First-principles data

Formula, Symmetry, Method, Volume [Å³ per atom]
RhPdSrO6, "P312, No. 149", r2SCAN, 13.8
AlCuBa, "Pnma, No. 62", r2SCAN, 27.6